Calculated properties

Measurements on CuO (monoclinic, C2/c) find a density of 6.45 g/cm³ (293 K). r2SCAN+U predicts that CuO in P4_2/m has a crystal density of 6.58 g/cm3 and a formation energy with respect to competing phases of 48 meV/atom.

DFT-r2SCAN gives Y2UZrN5H in P1 a crystal density of 6.90 g/cm3, a formation energy with respect to competing phases of 132 meV/atom, a cohesive energy Ec of 6.12 eV/atom and a N(EF) of 0.17 per eV per atom.

DFT-r2SCAN gives LuScSeS in R3m a crystal density of 6.84 g/cm3, a formation energy with respect to competing phases of 17 meV/atom, a cohesive energy Ec of 5.40 eV/atom and a N(EF) of 0.09 per eV per atom.

DFT-r2SCAN gives Lu17HfZr7Al15C32 in Cm a crystal density of 8.00 g/cm3, a formation energy with respect to competing phases of 31 meV/atom, a cohesive energy Ec of 6.42 eV/atom and a N(EF) of 0.13 per eV per atom.

DFT-r2SCAN predicts that Na6(CO3)2S in P-1 has a crystal density of 2.15 g/cm3 and a cohesive energy Ec of 4.43 eV/atom.

Experimentally, Cu2SiSe3 (Cc) has a density of 5.15 g/cm³ (β, monoclinic). DFT-r2SCAN predicts that Cu2SiSe3 in Cc has a crystal density of 5.25 g/cm3, a formation energy with respect to competing phases of 19 meV/atom and a cohesive energy Ec of 3.69 eV/atom.

Experiment gives GaSe (P63/mmc) a density of 5.03 g/cm³ (hexagonal). r2SCAN+rVV10 gives beta-GaSe in P63/mmc a crystal density of 5.03 g/cm3, a formation energy with respect to competing phases of -90 meV/atom and a cohesive energy Ec of 3.53 eV/atom.

r2SCAN+U+rVV10 predicts that Bi10MnTe7 in P-3m1 has a crystal density of 8.26 g/cm3 and a N(EF) of 0.03 per eV per atom.